Simulation summary

crystal  symmetry  case  theory  remark  result
trigonal IrCu3Al6  P3m1  (11-20) slab, 4.1 Å film  GGA-PBEsol  -  density of states within about 0.2 eV of the Fermi energy 0.493 states/eV per atom
NaAg3Al2B2S8  C2  -  HSE06 hybrid DFT  doubtful: it includes the strain energy of another functional's geometry  enthalpy of mixing ΔH_mix from the I-4 end members Ag2AlBS4 and Na2AlBS4 15.55 meV/atom
PdGeBi  C2/m  (001) surface, 15.0 Å film  HSE06 hybrid DFT  -  computed E_gap 0.0 eV
MgCd4S5  I-4m2  P substituting for S (site 2 of 3), 1 in 15  r2SCAN meta-GGA  -  a-axis length 4.104 Å; lattice parameter c 29.50 Å; ⟨d⟩ from the doped site to its 4 NNs 2.510 Å; volume change per atom 0.097 %
triclinic Y6As2PTe3  P-1  neutral V_Y defect (next to 2 As, 1 P and 3 Te), 36-atom cell, from the pure elements  DFT-LDA  doubtful: it includes the strain energy of another functional's geometry  formation energy 3.2 eV
rhombohedral NaLuO2  R-3m  -  HSE06 hybrid DFT  -  computed minimum vertical band gap 5.492 eV
HfVSi2O7  C2  Se substituting for O (site 1 of 4), 1 in 21  HISS  -  computed widest DOS gap near the Fermi level EF 4.259 eV; computed ε(lowest unoccupied) − ε(highest occupied) 4.259 eV; net spin magnetisation per cell 9 μB; maximum local spin moment 2.456 μB
tetragonal Ca2ZnNAs  P4/mmm  P_As defect, 25% P  r2SCAN meta-GGA  -  a-axis length 4.857 Å; lattice parameter c 3.889 Å; ⟨d⟩ from the doped site to its 12 NNs 3.215 Å; volume change per atom -0.761 %